Calculated properties

We ran HSE06 on Se substituting for C (site 2 of 2) in AgC2N3 (space group Pnma) (1 in 16) (remark: doubtful: it includes the strain energy of another functional's geometry) and found that its substitution energy E_sub is 2.4 eV.
When substitutional Mg on the Mo site (Mg_{Mo}) in tetragonal BaMoO4 (1 in 4) is calculated with rMS-RPBEl (remark: doubtful: the result may owe much to the strain of another method's geometry), the total magnetic moment per cell is 2 μB and the maximum local spin moment is 0.465 μB.
When a neutral Zr vacancy (site 2 of 2) in Zr2Ti2CrN5 (space group I4mm) (50-atom cell) is calculated with PBEsol+DMFT (remark: not the ground state), the largest screened d-shell local moment in the paramagnetic phase is 3.157 μB and the maximum equal-time d-shell moment is 3.390 μB.
When the (10-10) face of hexagonal Ag3In2La (space group P63/mmc, hexagonal) (8.3 Å film) is calculated with vdW-DF3-opt1 (remark: doubtful: it includes the strain energy of another functional's geometry), the surface energy σ is 1.0 J/m².
When a neutral As vacancy defect (Vac_{As}) (site 3 of 5) in rhombohedral As5Ga8P3 (space group R3m, rhombohedral) (48-atom cell) is calculated with r2SCAN, the mean outward displacement of first-shell atoms from the defect site is -0.275 Å and the largest displacement of a host atom is 0.639 Å.
When a neutral Zn vacancy defect (Vac_{Zn}) (site 1 of 3) in tetragonal Au4InZn3 (space group P4/mmm, tetragonal) (32-atom cell) is calculated with r²SCAN+D3(BJ)-ATM+SOC (remark: doubtful), the density of electronic states g(E) within roughly 0.4 eV on either side of the Fermi level is 0.260 states/eV per atom.
We ran SCAN on substitutional S on the Cl site (S_{Cl}) in melanothallite (Cl2Cu2O) (12.5% S) and found that its density of electronic states g(E) within roughly 0.4 eV on either side of the Fermi level is 0.578 states/eV per atom.
When tetragonal Ni2Se4Zn (space group I41/amd, tetragonal) is calculated with r2SCAN, the lattice parameter a is 7.219 Å and the cell length c is 10.21 Å.
We ran WC on orthorhombic Cu4NiPt3 (space group Amm2, orthorhombic) and found that its density of electronic states g(E) within roughly 0.4 eV on either side of the Fermi level is 0.975 states/eV per atom, its spin polarisation of the electronic states near the Fermi level is -13.76 % and its maximum local spin moment is 0.295 μB.
We ran PBEsol on triclinic AlGa2InN2P2 (space group P1, triclinic) (remark: doubtful: it relaxed to a cell whose proportions differ from the given one's by over 8%) and found that its density of electronic states g(E) within roughly 0.4 eV on either side of the Fermi level is 0.073 states/eV per atom and its mixing enthalpy with respect to Cm In3AlN2P2 and Cm Ga3AlN2P2 is 39.55 meV per atom.
When the (001) face of orthorhombic GeSn (space group Pmma, orthorhombic) (6.2 Å film, hydrogen-capped) is calculated with LDA, the electron affinity (EA) is 4.1 eV.
When the (100) face of tetragonal Ag5Cu3 (space group I4mm, tetragonal) (3.9 Å film) is calculated with EAM (force field), the surface energy σ is 1.0 J/m².
When ZnWO4 (space group P21/c) is calculated with r2SCAN, the closest atom–atom distance is 1.857 Å.
We ran TASK on monoclinic AlAs2In2Sb (space group Cm, monoclinic) (remark: doubtful) and found that its directionally averaged hole effective mass (harmonic mean) is 0.168 m_0.
When the (10-10) face of hexagonal CaY3 (space group P63/mmc, hexagonal) (12.6 Å film) is calculated with HSE06 (remark: doubtful: it includes the strain energy of another functional's geometry), the surface energy σ is 0.7 J/m².
We ran rVV10 on a neutral S vacancy defect (Vac_{S}) (next to 2 Mo and 1 W) in orthorhombic Mo2S8TiW (space group Pmm2, orthorhombic) (24-atom cell, from the pure elements) and found that its formation energy E_f is 3.3 eV.